Computed values

With r2SCAN+D3(BJ)-ATM, we obtain for C4H20Cl6Ir2O6 (P-1) (remark: doubtful) a me* of 4.01 m0. With TASK, we obtain for GeLi2Se3 (Cc) a me* of 1.37 m0.